Bi2O2Se(101) surface [#139] (11.2 Å thick film) was studied in HSEsol, where its VBM depth below vacuum equals 5.18 eV. Experimentally, Bi2O2Se (I4/mmm) has an ionisation energy of 5.1 eV (n-type, valence band level).

zinc-blende SiC(110) surface (H-terminated 9.2 Å slab) was studied in rVV10, where its VBM depth below vacuum equals 5.27 eV.

A neutral Te-on-Se antisite (3-fold site) in a sheet of GeSb2Se2Te2 (28-atom cell) was studied in DFT-PBEsol (remark: doubtful), where its VBM depth below vacuum equals 5.51 eV.

Within DFT-PBEsol, Pb3Se2Te(010) surface [#15] (19.8 Å thick film) is found to have a VBM depth below vacuum of 4.60 eV.